DFT results

HSE06 hybrid DFT gives a free-standing 2D crystal of rhombohedral InSbGeTe4 (space group R3m, No. 160) (1-layer slab) (remark: doubtful) an electron affinity of 4.84 eV.